Task: estimate the DD-r2SCAN result for H at an interstitial site paired with S at the O position in alpha-quartz silica (spin state with total moment 1 μB for defect charge +2 and 0 μB for defect charge +1, metastable form of the defect at charge +1) (remark: the same atoms are lower as another defect; the pair isn't bound at some charges).
Answer: (+/2+) charge transition level above the VBM 1.90 eV and (+/2+) charge transition level below the CBM 8.68 eV

Q: What does HSE give for H at an interstitial site in cubic cuprous oxide (space group Pn-3m, #224) (spin state with total moment 0 μB for defect charge +1 and 1 μB for defect charge 0, metastable form of the defect at charge 0)?
A: The (0/+) charge transition level above the VBM is 1.23 eV and the (0/+) charge transition level below the CBM is 0.80 eV.

Task: estimate the PBEsol on HSE06 geometries result for vanadium at an interstitial site in germanium (at the measured lattice, charge +2, spin 3/2, about Td symmetry, nucleus: V with 10 Ge at 2.58 to 2.86 Å, part of the defect and with the most spin) (remark: not checked against measurements).
Answer: ⁵¹V quadrupolar coupling constant 0.00 MHz

Task: estimate the HSE result for Al on Si's site next to B on Si's site in beta-Si3N4 (space group P63/m) (charge -1, spin 1/2, about Cs symmetry, nucleus: Si with 4 N at 1.73 to 1.76 Å, 3.22 Å from the atom with the most spin, mean of 2 alike) (remark: the isotropic part lacks core polarization).
Answer: smallest-magnitude principal value of the ²⁹Si hyperfine tensor 2.47 MHz, median-magnitude eigenvalue of A(²⁹Si) 4.21 MHz and ²⁹Si HF tensor principal value A_ii (largest in magnitude) 4.29 MHz

Q: What does RPBE on r2SCAN geometries give for Bi migration by the vacancy mechanism in RhAl (space group Pm-3m) (on Al's site, paired with a vacancy of Al) (remark: the same calculation in r2SCAN missed its lab check; an upper bound)?
A: The activation energy of diffusion at a fixed vacancy concentration is 1.26 eV.

Q: What does RPBE on r2SCAN geometries give for Cd at an interstitial site in cubic trimolybdenum silicide (space group Pm-3n, #223) (remark: not checked against measurements; it pushes an atom of Si off its site)?
A: The solution energy of Cd relative to bulk Cd is 7.88 eV.

Q: What does HISS give for substitutional Cd in cubic diamond (carbon) (N↑ − N↓ equivalent to 3 μB at q = +1 and 2 μB at q = 0) (remark: such values missed their lab check)?
A: The Franck–Condon energy E_FC in final charge state +1, from the ground-state geometry of initial charge state 0 is 0.14 eV, the S_HR in charge state +1, from the geometry of charge state 0 is 2.5, the ħΩ (charge +1, +1/0 configuration coordinate) is 57 meV, the Franck–Condon energy E_FC in final charge state 0, from the ground-state geometry of initial charge state +1 is 0.14 eV, the S_HR in charge state 0, from the geometry of charge state +1 is 2.4 and the ħΩ (charge 0, +1/0 configuration coordinate) is 58 meV.

Q: What does HSE give for F at an interstitial site paired with substitutional Te in silicon (charge state 0, total spin 1/2, approximate point group C3v) (remark: the cell is far too small for this state; sensitive to the k-mesh)?
A: The spin population summed over all F atoms is 0.00 electrons, the spin population summed over all Si atoms is 0.97 electrons and the spin population summed over all Te atoms is 0.03 electrons.

Q: What does r²SCAN give for an O atom (bonded to 3 In and 1 Ga; 2.88 Å from the defect) at interstitial H (charge -1; as a hydroxyl; nearest metals In at 2.6 Å, Zn at 2.6 Å, Zn at 2.6 Å, In at 2.7 Å and In at 2.8 Å) in amorphous 2:1:2 indium-gallium-zinc oxide (remark: such values missed their lab check; a learned potential made the glass; it may ionize in a larger cell; metals trap two of the electrons, and in HSE06 such forms are almost never as stable as charge +1)?
A: The ¹⁷O quadrupole coupling constant (C_Q) is 1.51 MHz and the EFG asymmetry parameter η is 0.28.

Task: estimate the TASK result for a V_O complex with 2 N replacing 2 neighboring O, near the a-HfO2/a-SiO2 interface (depth in a-HfO2 = 0.3 Å, relative to interface 1) (remark: one site in one model; a metastable level in HSE06; includes a wider rearrangement of the stack; the same calculation in HSE06 missed its lab check).
Answer: ε(+1/0) − E_VBM, a-HfO2 0.02 eV, ε(0/-1) − E_VBM, a-HfO2 4.68 eV and ε(-1/-2) − E_VBM, a-HfO2 3.44 eV

Task: estimate the HISS result for a Ga vacancy with added 3 H near the interface of Si3N4 on the polar faces of Al0.25Ga0.75N (3.2 Å into Al0.25Ga0.75N from its metal-face (0001) plane, which forms interface 1 with Si3N4) (remark: one site in one model; shallow levels aren't counted).
Answer: charge state with minimum formation energy at the Al0.25Ga0.75N VBM 1 e and stable charge state at the CBM of Al0.25Ga0.75N 0.00 e

Q: What does r2SCAN+rVV10 give for single Ga atom on freestanding 1T-SnS2 monolayer with one S vacancy in the top S layer (remark: this method missed its lab check; a lower state that displaces an atom of the sheet isn't counted)?
A: The E_sheet + E_free atom − E_sheet+atom at the most stable site is 2.66 eV, the energy relative to bulk Ga at its deepest site is 0.37 eV and the ΔE at the most stable site, relative to an adatom on the defect-free sheet is -0.41 eV.

Task: estimate the r2SCAN+rVV10 result for the band of the Hf-O stretch of OH bonded to Hf (one mode per cell) at the reacting site after the step O-H* + O-Hf(OH)3* → (O)2Hf(OH)2* + H2O (earlier: HfCl4 binds at O-H and loses Cl as HCl, then H2O replaces the grafted group's Cl with OH, releasing HCl (three times)) on hydroxyl-terminated α-Al2O3(0001) (15.3 μ-OH/nm²) (A_cell = 1.4 nm²) (remark: not checked against measurements; the product may have lower forms).
Answer: IR intensity per cell with the field normal to the surface 47 km/mol

Q: What does HSE06 on r2SCAN geometries give for MgZnO2 (Pmc2₁) with 6.25% F substitution for O (2.6×10²¹ cm⁻³) (ordered alloy, periodic array of neutral dopants, site beside 2 Mg and 2 Zn, at the undoped r2SCAN lattice, site symmetry m, no spin-orbit coupling) (remark: this method missed its lab check; another form is close in energy, and other methods may prefer it)?
A: The theoretical ΔE_g (undoped host, same electron density, jellium background) is -0.304 eV, the increase in the absorption threshold energy on adding the same number of electrons to the undoped host in jellium is 1.417 eV, the electron optical effective mass (undoped host, same electron concentration, jellium background) is 0.547 m₀ and the unscreened plasma frequency of the undoped host with the same number of electrons in a jellium background is 2.58 eV.

Q: What does rev-vdW-DF2 give for SiHF on Pt(111)?
A: The shortest Si-Pt distance (adsorbate Si, surface Pt) is 2.31 angstrom, the fluorine–silicon bond length in the adsorbate is 1.61 angstrom and the silicon–hydrogen bond length in the adsorbate is 1.49 angstrom.

Task: estimate the PBEsol ΔSCF on r2SCAN+rVV10 geometries result for an N atom (in C8H24N4Ta; bonded to 2 C and Ta, and to Hf of the surface) of the adsorbed product of the step O-H* + Ta(NMe2)5 → O-Ta(NMe2)4* + HNMe2 on hydroxylated monoclinic HfO2(-111) surface (2.3 terminal OH/nm², 2.3 bridging OH/nm²) (surface concentration Γ = 0.76 nm⁻²) (remark: not checked against measurements; the product may have lower forms).
Answer: N 1s core-level shift vs. N bonded to 2 C and Ta in gas-phase Ta(NMe2)5, averaged over 5 such atoms -0.12 eV

Task: estimate the rev-vdW-DF2 result for the O penetration TS at RuAl(110) (Al/Ru-terminated) (O loading 5.3 atoms/nm² (4 per cell), one atom—the most weakly bound—between its preferred sites ≤ 2.15 Å and 2.15–4.3 Å deep, rest of the layer on the surface).
Answer: largest shift in a host atom's position caused by all oxygen atoms in the cell 0.54 angstrom and lattice distortion energy of the host per cell, induced by all O atoms together 2.00 eV

Task: estimate the r²SCAN result for a Ga atom (bonded to 4 O; 3.01 Å from the defect) at interstitial H (charge -1; as a hydroxyl; nearest metals Zn at 2.4 Å, Ga at 2.5 Å, Ga at 2.6 Å, Zn at 2.7 Å and Ga at 3.0 Å) in amorphous oxide of Ga and Zn in the atomic ratio 1:1 (remark: not checked against measurements; a learned potential made the glass; metals trap two of the electrons; includes a lasting rearrangement of the glass; without the cell's charged background, about 0.2 eV higher per unit of positive charge; with the core hole its sign may differ).
Answer: Ga 1s BE shift (initial state only) vs. mean Ga BE of the defect-free film -0.26 eV and Ga 1s BE shift (initial state only, same atom, defective minus pristine) -0.09 eV

Q: What does HSE06 ΔSCF on r2SCAN+rVV10 geometries give for a Br atom (in Br3Zr; bonded to Zr, and to Zr of the surface) of the adsorbed product of the step O-H* + ZrBr4 → O-ZrBr3* + HBr on hydroxylated monoclinic ZrO2(-111), with 4.5 bridging OH per nm² (coverage 0.75 per nm²) (remark: not checked against measurements; the product may have lower forms)?
A: The Br 3d5/2 BE shift (reference: Br attached to Zr in ZrBr4 vapor) is -2.95 eV.

Task: estimate the r2SCAN+rVV10 result for layered hexagonal (held flat) Al0.75Sc0.25N with Zn on 4.17% of the cation sites and Zr on 4.17% of the cation sites (stress-free, one quasi-random Al32Sc12Zr2Zn2N48 cell).
Answer: mean Bader charge on Al atoms 2.51 e, mean Bader charge on Zr atoms 2.32 e, mean Bader charge on Sc atoms 1.88 e, mean Bader charge on Zn atoms 1.10 e and mean Bader charge on N atoms -2.29 e

Q: What does rev-vdW-DF2 give for Ru(cymene)(chd)* → Ru(cyclo[C(CH(CH2)(CH3))CHCHC(CH3)CHCH])(chd)* + H* on Ru(10-15) with 5.9 CO/nm² preadsorbed (1.69 nm² cell, chd: 1,3-cyclohexadiene, cymene: p-cymene) (remark: this method missed its lab check on clean surfaces' barriers)?
A: The change in apparent activation energy relative to the clean surface, both measured from the gas phase is 1.46 eV.

Task: estimate the ωB97X-D3(BJ) result for the reactant complex of the gas-phase abstraction Ru(Me-amd)2(CO)2 + OH → Ru(CH3NC(CH2)NCH3)(Me-amd)(CO)2 + H2O (doublet; Me-amd: N,N'-dimethylacetamidinate).
Answer: r_C–H (bond cleaved in the reaction) 1.10 angstrom, C-H MBO (bond broken on reaction) 0.94, oxygen–hydrogen distance for the bond that the reaction forms 2.54 angstrom and Mayer bond order for the oxygen–hydrogen bond established in the course of the reaction 0.00

Task: estimate the HSE result for Be at the Si position paired with Al at the Si position in 4H-silicon carbide (space group P6_3mc, #186) (4H polytype, charge 0, spin 1/2, on the hexagonal site of Si and the quasi-cubic site of Si, about Cs symmetry, nucleus: Si with 4 C at 1.87 to 1.91 Å, 1.87 Å from the atom with the most spin, mean of 2 alike) (remark: the ground state is unsure; may be spin-contaminated; the isotropic part lacks core polarization).
Answer: isotropic HFCC of ²⁹Si 22.4 MHz and ²⁹Si anisotropic hyperfine parameter b (with A∥ = a + 2b) -1.20 MHz

Q: What does LAK on r2SCAN geometries give for an O atom (neighbours Ga at 1.82 Å (which has 3 O), Zn at 1.93 Å (5 O), Zn at 1.94 Å (4 O); 2.26 Å from the defect) at an O vacancy holding one H (charge 0; as H on metal; the missing O was bonded to 2 Ga and 2 Zn; nearest metals Ga at 1.8 Å, Zn at 1.8 Å, Zn at 2.5 Å, Ga at 2.6 Å and Zn at 3.3 Å) in amorphous 1:1:4 indium-gallium-zinc oxide (remark: a learned potential made the glass; it may ionize in a larger cell; this form is never the stable one in HSE06)?
A: The atomic s spin population ρ_s in the PAW sphere is 0.004 electrons and the p component of the local spin magnetization in the PAW sphere is 0.080 electrons.

Task: estimate the DD-PBE0 on HSE06 geometries result for N on O's site next to a vacancy of Y in cubic Y2O3 (space group Ia-3) (charge -1, spin 1/2, on the Y site with 6 O at a mean 2.28 Å, about C1 symmetry, nucleus: Y with 5 O at 2.25 to 2.30 Å and 1 N at 2.41 Å, 2.41 Å from the atom with the most spin) (remark: this charge is never the stable one; the isotropic part lacks core polarization).
Answer: A_iso(⁸⁹Y) 5.33 MHz and Y-89 axial HFCC b (A∥ = a_iso + 2b) -0.73 MHz

Q: What does RPBE on r2SCAN geometries give for In at the W position in cubic tungsten mononitride (space group Pm-3m, #221) (rich limits from the elemental reference phases or the onset of spontaneous vacancy formation, neglecting secondary compound phases) (remark: not checked against measurements)?
A: The dissolution energy of In from bulk In (W-rich) is 3.96 eV and the dissolution energy of In from bulk In (N-rich) is 3.49 eV.

Q: What does ωB97M-V/C-PCM//B3LYP-D4 give for silicon–silicon bond cleavage of SiH3–SiH3 by F⁻ in water, modelling silicon (no further explicit waters, etchant at 1 mol/L, associative path) (remark: this method missed its lab check; no saddle was found, so a constrained structure stands in for it; in ωB97M-V/SMD it lies below a neighboring minimum, so is no barrier from that side; with so few waters the separated reactants lie too high, so the etchant seems too reactive)?
A: The ΔG‡ of TS2 (Si–Si scission, 25 °C) measured from the separated reactants is 4.6 kJ mol⁻¹.

Q: What does TASK on r2SCAN geometries give for GaN (P63mc) with Hf on 6.25% of the Ga sites (2.7×10²¹ cm⁻³) (periodic array of neutral dopants, at the undoped r2SCAN lattice, no spin-orbit coupling) (remark: the same calculation in HSE06 missed its lab check)?
A: The theoretical doping-induced band gap change between the host-like band edges is 0.008 eV.

Task: estimate the r²SCAN result for a Ga atom (bonded to 4 O; 3.85 Å from the defect) at interstitial H (charge -1; as H on metal; nearest metals Zn at 1.6 Å, Zn at 1.7 Å, Zn at 2.9 Å, Zn at 3.1 Å and Zn at 3.2 Å) in amorphous 1:3:6 indium-gallium-zinc oxide (remark: such values missed their lab check; a learned potential made the glass; usually not the lowest form at this charge; includes a lasting rearrangement of the glass).
Answer: C_Q(⁷¹Ga) 5.3 MHz and EFG asymmetry parameter η 0.62

Task: estimate the TASK on r2SCAN geometries result for InAlP2:Mg (P-4m2, 12.5% of In sites, [Mg] = 1.4×10²¹ cm⁻³) (ordered alloy, periodically repeated neutral dopants, lattice constants fixed at the undoped r2SCAN values, no SOC) (remark: not checked against measurements).
Answer: hole–dopant coupling strength (RMS matrix element × cell volume, Δk = 0.78 Å⁻¹, 0.21 eV from the VBM) 34 eV Å³

Task: estimate the HSE result for a Si vacancy with added 2 H near the interface of pseudomorphic Si0.75Ge0.25 on Si(001) (3.4 Å into the Si from interface 1) (remark: one site in one model; not checked against measurements).
Answer: binding energy (positive if bound) relative to 2 separate atoms of interstitial H 6.8 Å into the Si (Fermi level at the CBM of Si0.75Ge0.25) 3.65 eV

Q: What does LAK on r2SCAN geometries give for Ti-substituted Zn2SnO4 (P4122) (3.12% Zn-site substitution, [Ti] = 7.7×10²⁰ cm⁻³) (neutral dopant in a periodic supercell, site coordinated by 6 O, undoped r2SCAN lattice parameters, without SOC) (remark: not checked against measurements)?
A: The Fermi-surface band velocity as a fraction of the undoped band's, corrected for folding by the dopant superlattice is 0.97, the unfolded-band spectral weight at k_F is 98 %, the titanium admixture in the band at the Fermi energy is 1.6 % and the site-projected band weight at the Fermi surface (replaced atom, before doping) is 0.6 %.